Simulation summary

Q: What does PET-MAD-S 1.6 (machine-learned potential) give for Ca2F6Sr in P-3m1 (-2.4% (0001) biaxial strain)?
A: The E_strain is 6.904 meV per atom and the ⟨σ∥⟩ (tension positive) is -3.201 GPa.

Task: estimate the DFT (PBEsol) result for HfNb2O8Zr in Pm (-0.75% strain applied along the [001] axis).
Answer: E_strain 0.399 meV per atom and stress along the uniaxial loading direction (positive for tension) -1.257 GPa

Q: What does PET-OMat-S (machine-learned potential) give for B4La2Pt3Ru3 in P6/mmm ((10-10)-plane biaxial strain: -3%, cell clamped out of plane)?
A: The E_strain is 39.34 meV per atom and the ⟨σ∥⟩ (tension positive) is -16.07 GPa.

Q: What does MACE-MPA-0 (machine-learned potential) give for Cu2OSe in P-4m2 (+6.75% shear strain between [100] and [001])?
A: The E_strain is 0.726 meV per atom and the τ_shear is 0.221 GPa.

Q: What does DFT (PBEsol) give for NbRu4TaTi2 in P4/mmm (+1% (001) biaxial strain)?
A: The E_strain is 3.037 meV per atom and the ⟨σ∥⟩ (tension positive) is 2.981 GPa.

Task: estimate the PET-OMat-S (machine-learned potential) result for B4P3Sb in P-43m ((110)-plane biaxial strain: +3%, cell clamped out of plane).
Answer: E_strain 24.56 meV per atom and ⟨σ∥⟩ (tension positive) 9.366 GPa

Task: estimate the EAM (force field) result for Cu6Pt in R-3m ((0001)-plane biaxial strain: -3%, cell clamped out of plane).
Answer: E_strain 24.99 meV per atom and ⟨σ∥⟩ (tension positive) -12.09 GPa

Q: What does DFT (PBEsol) give for ordered Hf0.5Ti0.5O2 in I-4m2 (+2% strain applied along the [001] axis)?
A: The E_strain is 1.817 meV per atom and the stress along the uniaxial loading direction (positive for tension) is 2.483 GPa.

Task: estimate the rev-vdW-DF2 result for S2SnZn in R3m (+2.4% (0001) biaxial strain).
Answer: E_strain 8.510 meV per atom

Q: What does PET-OMAD-S (machine-learned potential) give for AlCNZr in P4/mmm ((001)-plane biaxial strain: +1.5%, cell clamped out of plane)?
A: The E_strain is 8.972 meV per atom and the ⟨σ∥⟩ (tension positive) is 8.235 GPa.

Q: What does r2SCAN meta-GGA give for CdO3Zn2 in Cm (under +2.25% shear between [100] and [010])?
A: The E_strain is 0.555 meV per atom and the τ_shear is 0.616 GPa.

Task: estimate the r2SCAN meta-GGA result for CdMgO3Zn in P3m1 (+1% (0001) biaxial strain).
Answer: E_strain 1.221 meV per atom and ⟨σ∥⟩ (tension positive) 1.448 GPa

Task: estimate the DFT-LDA result for a two-dimensional structure of ordered W0.5Mo0.5Te2 (in-plane strain: -0.8%, biaxial).
Answer: E_strain 1.640 meV per atom and mean in-plane 2D stress (positive = tensile) -0.963 N/m

Task: estimate the Tersoff (force field) result for Ge3Si5 in P3m1 (-1% biaxial strain in the (0001) plane).
Answer: E_strain 2.653 meV per atom and ⟨σ∥⟩ (tension positive) -2.078 GPa

Task: estimate the DFT (PBE) result for brookite (O2Ti) ((010)-plane biaxial strain: +1.6%, cell clamped out of plane) (remark: doubtful).
Answer: E_strain 6.524 meV per atom

Q: What does r2SCAN meta-GGA give for Ba2NbO6Sc in P4/mmm (+0.8% (001) biaxial strain)?
A: The E_strain is 1.684 meV per atom and the ⟨σ∥⟩ (tension positive) is 2.685 GPa.

Q: What does PET-MAD-S 1.6 (machine-learned potential) give for ordered In0.25Al0.75N in Cm (ε = +3% along [010], all other strain components zero)?
A: The E_strain is 11.02 meV per atom and the stress along the uniaxial loading direction (positive for tension) is 9.825 GPa.

Q: What does DFT (PBEsol) give for zinc-blende GaAs in F-43m (+4.5% shear strain between [110] and [001])?
A: The E_strain is 7.702 meV per atom and the τ_shear is 2.385 GPa.

Q: What does CHGNet 0.3.0 (machine-learned potential) give for AgCsF3 in I4/mcm (+2.4% (001) biaxial strain)?
A: The E_strain is 0.658 meV per atom and the ⟨σ∥⟩ (tension positive) is 0.413 GPa.

Task: estimate the DFT (PBEsol) result for ordered W0.5Mo0.5N in Pmm2 ((010)-plane biaxial strain: +4.5%, cell clamped out of plane) (remark: doubtful: it includes the strain energy of another functional's geometry).
Answer: E_strain 147.9 meV per atom

Task: estimate the Tersoff (force field) result for C3Si5 in Cm (-0.8% (001) biaxial strain).
Answer: E_strain 1.504 meV per atom and ⟨σ∥⟩ (tension positive) -2.360 GPa

Task: estimate the PET-OMAD-S (machine-learned potential) result for GaInPSb in R3m ((0001)-plane biaxial strain: -1.5%, cell clamped out of plane).
Answer: E_strain 4.755 meV per atom and ⟨σ∥⟩ (tension positive) -1.959 GPa

Q: What does PET-MAD-S 1.6 (machine-learned potential) give for N2TaW in P-6m2 (-0.75% (10-10) biaxial strain)?
A: The E_strain is 2.234 meV per atom and the ⟨σ∥⟩ (tension positive) is -4.525 GPa.

Q: What does MACE-MPA-0 (machine-learned potential) give for Mo2S8SnTi in C2/m (+2.25% strain applied along the [100] axis)?
A: The E_strain is 2.298 meV per atom and the stress along the uniaxial loading direction (positive for tension) is 1.600 GPa.

Q: What does DFT (PBEsol) give for a two-dimensional structure of Hf2Se6Ti (in-plane uniaxial ε = +2%, ⊥ shortest lattice translation)?
A: The E_strain is 2.538 meV per atom and the uniaxial stress (tension positive) is 1.174 N/m.

Q: What does GFN1-xTB (tight binding) give for C in R-3m (+1.6% (0001) biaxial strain)?
A: The E_strain is 19.55 meV per atom and the ⟨σ∥⟩ (tension positive) is 21.66 GPa.

Task: estimate the rev-vdW-DF2 result for Hf2I3P3 in Pm ((001)-plane biaxial strain: +2%, cell clamped out of plane).
Answer: E_strain 4.843 meV per atom and ⟨σ∥⟩ (tension positive) 1.190 GPa

Task: estimate the DFT (PBE) result for Cd5MgS3Se3 in P3m1 ((0001)-plane biaxial strain: -1.5%, cell clamped out of plane).
Answer: E_strain 5.124 meV per atom and ⟨σ∥⟩ (tension positive) -1.793 GPa

Q: What does PET-OMat-S (machine-learned potential) give for HfN6Ti2Zr3 in Cm (-1% (001) biaxial strain)?
A: The E_strain is 3.487 meV per atom and the ⟨σ∥⟩ (tension positive) is -4.980 GPa.

Q: What does MACE-MPA-0 (machine-learned potential) give for CrLiO4Ti in Imma (+0.8% (010) biaxial strain)?
A: The E_strain is 0.837 meV per atom and the ⟨σ∥⟩ (tension positive) is 1.562 GPa.

Q: What does DFT-LDA give for SnPbSeTe in P21/m (+2.4% biaxial strain in the (100) plane) (remark: doubtful)?
A: The E_strain is 9.500 meV per atom.

Task: estimate the MACE-MPA-0 (machine-learned potential) result for rutile O2Sn in P42/mnm (+1.6% (001) biaxial strain).
Answer: E_strain 5.102 meV per atom and ⟨σ∥⟩ (tension positive) 3.990 GPa